* Na2PdSe2 in Cmc21, holes: r2SCAN + spin-orbit coupling (remark: The undoped crystal's own electrons and holes change the coefficient by 10 μV/K or more up to 10¹⁹ per cm³ at 900 K, and the second set's often at heavier doping and lower temperature too. Those values, of which some even have their sign reversed, hang on the gap, and on giving electrons and holes the same relaxation time. r2SCAN usually makes a gap too narrow. HSE06 gives these bands a gap of 1.54 eV) highest power factor normalised by the relaxation time at 300 K with a Seebeck coefficient of magnitude no less than 100 microvolts per K 10 ×10¹⁰ W/(m K² s)
* zinc-blende cobalt mononitride: DFT (r2SCAN) pressure coefficient of the highest-frequency mode 6.3 cm-1/GPa, mode Grüneisen parameter γ(ω<sub>max</sub>) 2.03, lowest mode Grüneisen parameter γ<sub>i</sub>, excluding modes below 50 cm-1 2.03, elastic bulk modulus 197 GPa